Computed values

formula & symmetry & theory & result \\
\hline
C12H30IN6NaO6 & R-3 & r2SCAN+rVV10 & C 2p electron count per atom (filled states) 2.6; occupied C 2p band centre relative to the VBM -5.30 eV; O 2p electron count per atom (filled states) 4.8; occupied O 2p band centre relative to the VBM -3.59 eV; N 2p electron count per atom (filled states) 4.0; occupied N 2p band centre relative to the VBM -4.63 eV \\
ZrGeSi & Cmcm & DFT-r2SCAN & Si 3p electron count per atom (filled states) 2.8; band center ε_3p − EF of occupied Si states -4.08 eV \\
HfPdZnAl & F-43m & DFT-r2SCAN & Al 3p electron count per atom (filled states) 2.7; band center ε_3p − EF of occupied Al states -3.80 eV \\
Cd3O2 & Cc & DFT-r2SCAN & Cd 4d electron count per atom (filled states) 9.9; occupied Cd 4d band centre relative to the VBM -8.02 eV; O 2p electron count per atom (filled states) 5.3; occupied O 2p band centre relative to the VBM -2.81 eV \\
Y2MnNiGe4 & Amm2 & DFT-r2SCAN & Y 4d electron count per atom (filled states) 2.1; band center ε_4d − EF of occupied Y states -2.78 eV; Mn 3d electron count per atom (filled states) 5.7; band center ε_3d − EF of occupied Mn states -2.95 eV; Ni 3d electron count per atom (filled states) 8.9; band center ε_3d − EF of occupied Ni states -2.42 eV \\
Pb3GeO5 & P21 & DFT-r2SCAN & Pb 6s electron count per atom (filled states) 1.8; occupied Pb 6s band centre relative to the VBM -5.70 eV; Pb 6p electron count per atom (filled states) 1.1; occupied Pb 6p band centre relative to the VBM -2.78 eV; Ge 4s electron count per atom (filled states) 0.6; occupied Ge 4s band centre relative to the VBM -7.14 eV \\
Sc2AsSe & P4/mmm & DFT-r2SCAN & Sc 3d electron count per atom (filled states) 1.9; band center ε_3d − EF of occupied Sc states -3.35 eV; As 4s electron count per atom (filled states) 1.6; band center ε_4s − EF of occupied As states -11.57 eV; As 4p electron count per atom (filled states) 4.1; band center ε_4p − EF of occupied As states -3.38 eV \\
Ni10Ga6B & P-31m & DFT-r2SCAN & B 2p electron count per atom (filled states) 2.6; band center ε_2p − EF of occupied B states -4.75 eV \\
La14YZr & P4/mmm & DFT-r2SCAN & La 5d electron count per atom (filled states) 2.4; band center ε_5d − EF of occupied La states -0.91 eV; La 4f electron count per atom (filled states) 0.1; band center ε_4f − EF of occupied La states -0.57 eV; Y 4d electron count per atom (filled states) 1.7; band center ε_4d − EF of occupied Y states -0.76 eV \\
SrScIn4O8 & R3m & DFT-r2SCAN & O 2p electron count per atom (filled states) 5.0; band center ε_2p − EF of occupied O states -4.97 eV \\
Cs2CoF6 & Fm-3m & r2SCAN+U & Cs 5p electron count per atom (filled states) 6.0; occupied Cs 5p band centre relative to the VBM -4.45 eV; Co 3d electron count per atom (filled states) 6.7; occupied Co 3d band centre relative to the VBM -3.36 eV; F 2p electron count per atom (filled states) 5.6; occupied F 2p band centre relative to the VBM -1.91 eV \\
L12 LaTl3 & - & DFT-r2SCAN & La 5d electron count per atom (filled states) 2.3; band center ε_5d − EF of occupied La states -1.95 eV; La 4f electron count per atom (filled states) 0.1; band center ε_4f − EF of occupied La states -1.30 eV; Tl 6s electron count per atom (filled states) 1.4; band center ε_6s − EF of occupied Tl states -6.11 eV \\
Ba2Zn3InGe4 & P-4m2 & DFT-r2SCAN & In 5p electron count per atom (filled states) 2.2; band center ε_5p − EF of occupied In states -4.55 eV; Ge 4s electron count per atom (filled states) 1.7; band center ε_4s − EF of occupied Ge states -8.35 eV; Ge 4p electron count per atom (filled states) 3.6; band center ε_4p − EF of occupied Ge states -2.66 eV \\
C13H20Br2O5 & P1 & r2SCAN+rVV10 & Br 4p electron count per atom (filled states) 5.1; occupied Br 4p band centre relative to the VBM -1.75 eV \\
CaNi2Al & P63/mmc & DFT-r2SCAN & Ni 3d electron count per atom (filled states) 9.0; band center ε_3d − EF of occupied Ni states -1.76 eV; Al 3p electron count per atom (filled states) 2.7; band center ε_3p − EF of occupied Al states -2.80 eV \\
La14CSb8O7 & P4bm & r2SCAN+rVV10 & Sb 5s electron count per atom (filled states) 1.5; band center ε_5s − EF of occupied Sb states -8.73 eV; Sb 5p electron count per atom (filled states) 3.9; band center ε_5p − EF of occupied Sb states -1.84 eV; O 2p electron count per atom (filled states) 4.7; band center ε_2p − EF of occupied O states -4.54 eV \\
Sc2ZrN3 & P-3m1 & DFT-r2SCAN & Sc 3d electron count per atom (filled states) 1.5; band center ε_3d − EF of occupied Sc states -3.96 eV; Zr 4d electron count per atom (filled states) 2.3; band center ε_4d − EF of occupied Zr states -4.43 eV; N 2p electron count per atom (filled states) 4.2; band center ε_2p − EF of occupied N states -4.36 eV \\
RbNaMnCl4 & P2_1/m & r2SCAN+U+rVV10 & Rb 4p electron count per atom (filled states) 6.0; occupied Rb 4p band centre relative to the VBM -9.31 eV; Mn 3d electron count per atom (filled states) 5.2; occupied Mn 3d band centre relative to the VBM -2.50 eV; Cl 3p electron count per atom (filled states) 5.7; occupied Cl 3p band centre relative to the VBM -1.97 eV \\
Ir3Te4S2 & C2/m & DFT-r2SCAN & S 3p electron count per atom (filled states) 4.5; band center ε_3p − EF of occupied S states -4.05 eV \\
LaNi5Sn2 & Immm & DFT-r2SCAN & La 5d electron count per atom (filled states) 2.3; band center ε_5d − EF of occupied La states -2.46 eV; La 4f electron count per atom (filled states) 0.2; band center ε_4f − EF of occupied La states -1.60 eV; Ni 3d electron count per atom (filled states) 8.9; band center ε_3d − EF of occupied Ni states -1.70 eV \\
Ta & P6_3/mmc & DFT-r2SCAN & Ta 5d electron count per atom (filled states) 4.0; band center ε_5d − EF of occupied Ta states -1.71 eV \\
LaAuSi & Immm & DFT-r2SCAN & La 5d electron count per atom (filled states) 2.1; band center ε_5d − EF of occupied La states -2.59 eV; La 4f electron count per atom (filled states) 0.2; band center ε_4f − EF of occupied La states -2.04 eV; Au 5d electron count per atom (filled states) 9.5; band center ε_5d − EF of occupied Au states -5.23 eV \\
HgBHS & R3m & r2SCAN+rVV10 & Hg 5d electron count per atom (filled states) 10; occupied Hg 5d band centre relative to the VBM -6.89 eV; B 2p electron count per atom (filled states) 2.2; occupied B 2p band centre relative to the VBM -7.18 eV; H 1s electron count per atom (filled states) 0.9; occupied H 1s band centre relative to the VBM -6.74 eV \\
Ca2Au4Al3Sn & P-4m2 & DFT-r2SCAN & Au 5d electron count per atom (filled states) 9.6; band center ε_5d − EF of occupied Au states -5.45 eV; Al 3p electron count per atom (filled states) 2.6; band center ε_3p − EF of occupied Al states -3.24 eV; Sn 5s electron count per atom (filled states) 1.5; band center ε_5s − EF of occupied Sn states -7.87 eV \\